NiSi (Pnma), substitutional N (N_Si) in the off-centre configuration / RPBE + defect scattering theory (remark: not checked against measurements) / orientationally averaged specific residual resistivity (dilute limit) 31.6 μΩ cm per at.%
3C-SiC, Cd-on-Si substitution, q = +1, spin state 2S = 3 / r2SCAN + T-matrix (remark: not checked against measurements; the defect's scattering is probably a little low; a weak resonance can come from the cell's size; leaves out scattering by the defect's spin or reorientation) / phonon-scattering resonance frequency f$_{res}$ 3.8 THz
polar orthorhombic (Pca21) ZrO2 with Y on 6.25% of the cation sites and compensating vacancies on 1.56% of the O sites, (001) film at +1% biaxial strain, one quasi-random Zr30Y2O63 cell / r2SCAN (remark: not checked against measurements) / ε$_{r}$^S (static, mean) 27.2 / low-frequency dielectric constant along the growth direction at constant strain 29.8 / direction-averaged optical permittivity 4.94 / static relative permittivity ε$_{r}$ along the long axis a at constant strain 22.2 / static dielectric constant along b at fixed strain 29.5 / low-frequency dielectric constant along [001], the polar axis, at constant strain 29.8
amorphous InGaZnO_x (In/Ga/Zn molar ratio 4/1/1), In atom (bonded to 5 O; 3.96 Å from the defect) at interstitial H (charge +1; as a hydroxyl; nearest metals In at 2.7 Å, In at 2.7 Å, In at 2.8 Å, In at 3.0 Å and In at 3.1 Å) / LAK on r2SCAN geometries (remark: such values missed their lab check, which had only other elements; a learned potential made the glass; the structure isn't a minimum in HSE06; includes a lasting rearrangement of the glass) / QCC C_Q for In-115 205 MHz